Calculated properties

amorphous GeSe2, reaction Se-Se + CH3OH → Se-OCH3 + H-Se of one molecule with one Se-Se bond, at one 2.35 Å bond picked as typical, with the attacked Se bonded to 1 Se and 1 Ge, and the leaving Se to 1 Se and 1 Ge at an angle of 100° to the bond, in the product by r2SCAN+rVV10 (remark: a learned potential made the glass) -> net atomic charge on the attacked Se (Bader) 0.26 e, Bader charge on the leaving Se atom -0.16 e, AIM charge on the oxygen atom from the reactant molecule -1.00 e, QTAIM charge of the transferred H atom -0.05 e
a-As$_2$Se$_3$, reaction Se-Se + H2 → Se-H + H-Se of one molecule with one Se-Se bond, at one 2.37 Å bond picked for a low product, with the attacked Se bonded to 1 Se and 1 As, and the leaving Se to 1 Se and 1 As at an angle of 97° to the bond, before the molecule comes by r2SCAN+rVV10 (remark: a learned potential made the glass) -> net atomic charge on the attacked Se (Bader) -0.14 e, Bader charge on the leaving Se atom -0.16 e